Simulation summary

FeRhPdZn(110) surface (F-43m), film thickness 8.4 Å
functional: HISS
remark: doubtful: it includes the strain energy of another functional's geometry
surface energy: 1.5 J/m²

Sc₂CoNiGa₁₀ (P4/mmm), neutral scandium-on-gallium antisite (next to 2 Co, 7 Ga and 2 Sc), 28-site supercell, all Δμ = 0 relative to the elemental phases
functional: PBEsol
formation energy: 0.0 eV

MgWRh2 (P4/mmm), (110) surface, 6.1 Å film
functional: r2SCAN
surface energy: 2.2 J/m²

Co4CuSe8 (F-43m), (001) surface, 9.8 Å film
functional: r2SCAN
work function: 5.5 eV

TiNb₃(110) surface (Fm-3m), film thickness 18.4 Å
functional: HSE06
remark: doubtful: it includes the strain energy of another functional's geometry
surface energy: 2.1 J/m²

Zn₃Al₂Sn₃N₈ (Pm)
functional: r2SCAN
lattice constant a: 5.764 Å
lattice constant b: 3.336 Å
lattice constant c: 10.77 Å

hexagonal LaH₃O₃, neutral native hydrogen interstitial, 28-atom supercell
functional: PBEsol
net spin moment of the cell: 1 μB
largest spin moment on one atom: 0.030 μB

TiMoC (I4₁md), vanadium substitutional on molybdenum, 1 of 10 replaced
functional: PBEsol
density of states within about 0.4 eV of the Fermi level: 0.645 states/eV per atom

PdAu3Cu2In3 (P-62m), (10-10) surface, 13.2 Å film
functional: HSE06
work function: 4.7 eV

CdGeAsP (I212121)
functional: WC
remark: doubtful: it includes the strain energy of another functional's geometry
energy of mixing from CdGeP2 and CdGeAs2 in the I-42d structure: 5.931 meV/atom

Rb3K3Pd3SiC5 (P3), far pair
functional: HSE06
calculated widest gap near the Fermi level: 1.597 eV
calculated gap between filled and empty levels: 1.597 eV
interaction energy of the pair (negative for attraction): -0.502 eV

CdHgTe2 (P21/c), sheet, 1 layer
functional: HSE06+D3(BJ)
ionization energy: 5.9 eV

Mg₄ZnSe₅(11-20) surface (R3m), film thickness 8.3 Å
functional: SCAN
remark: doubtful: it includes the strain energy of another functional's geometry
surface energy: 0.5 J/m²

Ca₂MgCu₃Sn₄ (C222)
functional: r2SCAN
lattice constant a: 6.181 Å
lattice constant b: 6.203 Å
lattice constant c: 11.54 Å

NbCuSe₂ (P6₃mc)
functional: HSE06
remark: doubtful
calculated smallest direct gap: 1.554 eV

TiTaWMo (F-43m), neutral titanium-on-tungsten antisite, 32-site supercell, all Δμ = 0 relative to the elemental phases
functional: r2SCAN-L
remark: doubtful: it includes the strain energy of another functional's geometry
formation energy: 0.1 eV